| Compound | Case | Functional | Remark | Result |
|---|---|---|---|---|
| a-SiOCN containing 11 at.% H (Si₄₀O₄₀N₁₈C₁₀H₁₄ cell) | reaction Si-N + CH3OH → Si-OCH3 + H-N of one molecule with one Si-N bond, once reacted, for a typical 1.72 Å bond whose attacked Si has 2 O and 2 N neighbours and whose leaving N has 3 Si neighbours at 122° and 127° to the bond | r2SCAN+rVV10 | the glass is a bond-switching model; other bonds change too; the attacked bond doesn't fully break | atoms-in-molecules (AIM) charge on the Si undergoing attack 3.20 e; atoms-in-molecules (AIM) net charge of the leaving nitrogen -2.02 e; Bader charge q of the O from the incoming molecule -1.43 e; Bader charge on the transferred H atom 0.48 e |
| Al₂SiO₅ with an amorphous structure | reaction Si-O + H2 → Si-H + H-O of one molecule with one Si-O bond, at one 1.61 Å bond picked for a low product, with the attacked Si bonded to 4 O, and the leaving O to 1 Si and 1 Al at an angle of 113° to the bond, before the molecule comes | r2SCAN+rVV10 | a learned potential made the glass | atoms-in-molecules (AIM) charge on the Si undergoing attack 3.22 e; atoms-in-molecules (AIM) net charge of the leaving oxygen -1.62 e |
| Si₄O₅N₂ with an amorphous structure | reaction Si-O + HBr → Si-Br + H-O of one molecule with one Si-O bond, at one 1.64 Å bond picked for a low transition state and for a low product, with the attacked Si bonded to 3 O and 1 N, and the leaving O to 2 Si at an angle of 94° to the bond, before the molecule comes | r2SCAN+rVV10 | a learned potential made the glass | atoms-in-molecules (AIM) charge on the Si undergoing attack 3.21 e; atoms-in-molecules (AIM) net charge of the leaving oxygen -1.61 e |
| CaMgSi₂O₆ with an amorphous structure | reaction Si-O + NH3 → Si-NH2 + H-O of one molecule with one Si-O bond, product state of a bond of 1.68 Å taken as typical, attacked Si having 4 O neighbours, leaving O having 2 Si and 1 Mg neighbours at 96° and 126° from the bond | r2SCAN+rVV10 | a learned potential made the glass; other bonds change too | atoms-in-molecules (AIM) charge on the Si undergoing attack 3.18 e; atoms-in-molecules (AIM) net charge of the leaving oxygen -1.52 e; Bader charge q of the N from the incoming molecule -1.67 e; Bader charge on the transferred H atom 0.66 e |
| La₂Si₂O₇ with an amorphous structure | reaction Si-O + HF → Si-F + H-O of one molecule with one Si-O bond, reacted configuration for one typical 1.66 Å bond, starting first shell of attacked Si: 4 O, of departing O: 2 Si, starting angle at O 118° | r2SCAN+rVV10 | a learned potential made the glass; other bonds change too; the attacked bond doesn't fully break | atoms-in-molecules (AIM) charge on the Si undergoing attack 3.23 e; atoms-in-molecules (AIM) net charge of the leaving oxygen -1.56 e; Bader charge q of the F from the incoming molecule -0.87 e; Bader charge on the transferred H atom 0.68 e |
| organosilicate glass (SiCOH) with one methyl group to each Si (modelled as Si22C22O33H66) | reaction Si-CH3 + CH3OH → Si-OCH3 + CH4 of one molecule with one Si-CH3 bond, at one 1.85 Å bond picked for a low product, with the attacked Si bonded to 3 O and 1 C, and the leaving C to 3 H and 1 Si at angles of 111°, 111° and 112° to the bond, before the molecule comes | r2SCAN+rVV10 | the glass is a bond-switching model | atoms-in-molecules (AIM) charge on the Si undergoing attack 3.16 e; atoms-in-molecules (AIM) net charge of the leaving carbon -0.77 e |
| silicon-rich a-SiN:H ([H] = 13 at.%, cell composition Si₅₂N₅₆H₁₆) | reaction Si-Si + NH3 → Si-NH2 + H-Si of one molecule with one Si-Si bond, at one 2.6 Å bond picked for a low transition state, with the attacked Si bonded to 2 N and 2 Si, and the leaving Si to 1 N and 3 Si at angles of 109°, 112° and 126° to the bond, at the transition state | r2SCAN+rVV10 | the glass is a bond-switching model; a higher saddle may lie on the way | atoms-in-molecules (AIM) charge on the Si undergoing attack 2.17 e; atoms-in-molecules (AIM) net charge of the leaving silicon 1.11 e; Bader charge q of the N from the incoming molecule -1.49 e; Bader charge on the transferred H atom 0.16 e |
| hydrogenated amorphous silicon carbide (SiC:H) with 42% H (modelled as Si40C44H60) | reaction Si-H + CH3OH → Si-OCH3 + H2 of one molecule with one Si-H bond, at one 1.49 Å bond picked for a low transition state, with the attacked Si bonded to 1 H and 3 C, and the leaving H to 1 Si, with the molecule beside it, before it reacts | r2SCAN+rVV10 | the glass is a bond-switching model | atoms-in-molecules (AIM) charge on the Si undergoing attack 2.73 e; atoms-in-molecules (AIM) net charge of the leaving hydrogen -0.67 e; Bader charge q of the O from the incoming molecule -1.16 e; Bader charge on the transferred H atom 0.59 e |
| Si₃₀C₁₀O₅₅H₃₀ model of organosilicate glass (SiCOH) with a methyl-to-silicon ratio of 1:3 | reaction Si-CH3 + CH3OH → Si-OCH3 + CH4 of one molecule with one Si-CH3 bond, reaction product from one 1.83 Å bond picked for low TS energy, with 3 O and 1 C on the attacked Si and 3 H and 1 Si on the leaving C, whose other bonds made 108°, 112° and 113° with the reacting bond | r2SCAN+rVV10 | the glass is a bond-switching model | atoms-in-molecules (AIM) charge on the Si undergoing attack 3.26 e; Bader charge q of the O from the incoming molecule -1.39 e |
| silicon oxycarbide (amorphous, 9 at% C, 0 at% H, model formula Si₄₂C₁₀O₆₄) | reaction Si-C + HCl → Si-Cl + H-C of one molecule with one Si-C bond, at one 1.88 Å bond picked for a low product, with the attacked Si bonded to 3 O and 1 C, and the leaving C to 4 Si at angles of 108°, 110° and 128° to the bond, with the molecule beside it, before it reacts | r2SCAN+rVV10 | the glass is a bond-switching model | atoms-in-molecules (AIM) charge on the Si undergoing attack 3.13 e; atoms-in-molecules (AIM) net charge of the leaving carbon -2.72 e; Bader charge q of the Cl from the incoming molecule -0.35 e; Bader charge on the transferred H atom 0.34 e |